First-principles data

silicon at the Σ11 (332)[1-10] symmetric tilt boundary of body-centered cubic Mo, substituting for Mo 2.5 Å from the boundary plane, one solute atom per 0.93 nm² | r2SCAN meta-GGA (remark: this method missed its lab check) | segregation energy from substitutional solution in bulk molybdenum (negative when the solute is bound) -0.06 eV
gaseous TeH(OMe), name: hydrido(methoxo)tellurium | ωB97M-V without VV10//ωB97X-D3(BJ) (remark: not checked against measurements) | mean static electronic polarizability ⟨α⟩ 8.78 Å³
cubic copper (Cu) in Fm-3m, (111) face, unreconstructed | r²SCAN+rVV10 on rescaled PBEsol geometries (remark: not checked against measurements) | electron work function 4.9 eV [observed: work function = 4.94 eV (fcc, single crystal, (111) face, photoemission)]
reaction Ta(N(CH3)2)5(NH2)* → Ta(N(CH3)2)4(NH2)* + N(CH3)2* on N-terminated ε-TaN(10-11) | harmonic transition-state theory on optB88-vdW//rev-vdW-DF2 (remark: the same calculation in rev-vdW-DF2 missed its lab check on barriers) | log10(kf/s⁻¹) at 200 °C 10.4 | log10(kf/s⁻¹) at 300 °C 10.8 | log10(kf/s⁻¹) at 400 °C 11.1 | common logarithm of the rate constant of the back reaction in s⁻¹ per site, at 300 °C and unit coverages -14.0